Simulation summary

PdIn2 (space group I4/mmm), (010) surface, 7.3 Å film | r2SCAN | mean nearest-neighbour (NN) spacing 2.828 angstrom | slab thickness between the outermost nuclei 5.737 angstrom | shortest interatomic contact 2.752 angstrom